First-principles data

Compound; Space group; System; Functional; Remark; Result
V₂Ag₅Au₃; Amm2; -; PBEsol; doubtful; "spin polarisation near the Fermi level -0.30 %; shear modulus (Hill average) 42.78 GPa; Young's modulus (Hill average) 116.4 GPa; Poisson's ratio (Hill average) 0.360; longitudinal speed of sound in a polycrystal 3.931 km/s; transverse speed of sound in a polycrystal 1.836 km/s"
ReTiMoS6; P3m1; -; r2SCAN+D3(BJ); doubtful; spin polarisation near the Fermi level 39.63 %
Eu₄Sb₂O; I4/mmm; -; PBEsol; -; "spin polarisation near the Fermi level 98.47 %; largest spin moment on one atom 6.728 μB"
ErPt₅; P6/mmm; -; WC; -; "spin polarisation near the Fermi level -56.97 %; largest spin moment on one atom 2.574 μB"
LaCoZn; P6̄m2; in the unit cell of LaIrZn; r2SCAN; -; "spin polarisation near the Fermi level -35.59 %; largest spin moment on one atom 1.612 μB"
FeIr₇; Fm3̄m; 10 GPa; BEEF-vdW; not the ground state; "spin polarisation near the Fermi level 17.40 %; largest spin moment on one atom 3.016 μB"
CaHgNi₄; F4̄3m; -; HSEsol; doubtful: the run may have ended in a false, metastable or unconverged electronic or spin state; "spin polarisation near the Fermi level -65.00 %; largest spin moment on one atom 0.564 μB"
Co₇Cu; Fm3̄m; -; PBEsol; -; "spin polarisation near the Fermi level -73.57 %; shear modulus (Hill average) 110.0 GPa; Young's modulus (Hill average) 285.9 GPa; elastic constant C11 321.2 GPa; elastic constant C12 196.1 GPa; elastic constant C44 160.4 GPa"
Mn₂CoSn; F4̄3m; (111)-plane biaxial strain: +1%; HSE06; doubtful: the run may have ended in a false, metastable or unconverged electronic or spin state; "spin polarisation near the Fermi level -41.53 %; largest spin moment on one atom 4.049 μB"
MnSb₂; I4/mcm; -; MS-B86bl; doubtful; spin polarisation near the Fermi level 9.24 %
IrWO4; I41md; -; r2SCAN; -; spin polarisation near the Fermi level 83.24 %
Mo2InGaO6; Pm; -; r2SCAN; doubtful; spin polarisation near the Fermi level 98.17 %
ZrNb₂ReS₈; P3m1; (0001)-plane biaxial strain: +1.6%; rVV10; -; "spin polarisation near the Fermi level -9.15 %; largest spin moment on one atom 0.358 μB; energy relative to the unstrained cell 6.958 meV/atom; mean in-plane stress, positive in tension 3.347 GPa"
CoCuAg₈; Cmmm; in the unit cell of CoCuPt₈; r2SCAN+rVV10; -; "spin polarisation near the Fermi level -7.82 %; largest spin moment on one atom 1.921 μB"
Ti₃Rh₂Ag; P4/mmm; -; r2SCAN+rVV10; -; "spin polarisation near the Fermi level 5.01 %; largest spin moment on one atom 0.815 μB"
ScVF₆; Fm3̄m; -; r2SCAN; -; "spin polarisation near the Fermi level 100 %; largest spin moment on one atom 1.650 μB"
VF₂Cl₂; P2/c; 4.5 GPa; rVV10; -; "spin polarisation near the Fermi level 100 %; largest spin moment on one atom 0.868 μB"
Ag₃PdNi; P2/m; -; HSE12; doubtful; spin polarisation near the Fermi level -13.06 %
GdSnC; P4/nmm; -; r2SCAN; doubtful; spin polarisation near the Fermi level 7.71 %
Mg₃Sc₄Rh; P4/mmm; -; r2SCAN; doubtful; spin polarisation near the Fermi level 5.66 %
W₂Co₃Cu; R3̄m; in the unit cell of Nb₂Co₃Cu; r2SCAN; -; "spin polarisation near the Fermi level -30.66 %; largest spin moment on one atom 1.961 μB"
CoSe₂; Pnnm; in the unit cell of CoTe₂; PBEsol; -; "spin polarisation near the Fermi level 9.22 %; largest spin moment on one atom 0.924 μB"
FePdPt2; P4/mmm; +1.5% uniaxial strain along [110], other dimensions held; HSE06; doubtful; spin polarisation near the Fermi level -35.59 %
Eu₂Rh₄AsP₃; Amm2; -; optB86b-vdW+U; -; "spin polarisation near the Fermi level -0.11 %; largest spin moment on one atom 6.673 μB"
Au2CrO2; P-3m1; -0.5% biaxial strain in the (0001) plane; WC; -; "spin polarisation near the Fermi level 86.60 %; largest spin moment on one atom 2.354 μB"
NbMoSeTe3; P3m1; -; r2SCAN+rVV10; -; "spin polarisation near the Fermi level -43.56 %; largest spin moment on one atom 0.575 μB"
VCrIr₃Mn₃; P6̄m2; uniaxial [112̄0] strain of +2%, laterally clamped; PBEsol; doubtful; "spin polarisation near the Fermi level -3.76 %; largest spin moment on one atom 1.368 μB"
Cu₂Al₃GaO₈; R3̄m; -; r2SCAN; -; "spin polarisation near the Fermi level -98.32 %; largest spin moment on one atom 0.679 μB"
CoPdAs; F-43m; on the lattice of RuPdAs; r2SCAN; -; "spin polarisation near the Fermi level -19.47 %; largest spin moment on one atom 1.438 μB"
Cu3Au-type NiPt₃; -; -; TM; doubtful; spin polarisation near the Fermi level -44.65 %
PdRuF₆; R3̄; (0001)-plane biaxial strain: -0.5%; PBEsol; doubtful: a missing or small moment may come from starting with too little spin, or none; spin polarisation near the Fermi level 14.44 %
MnAgZnIn; P4mm; -; HISS; -; "spin polarisation near the Fermi level -5.24 %; largest spin moment on one atom 4.444 μB"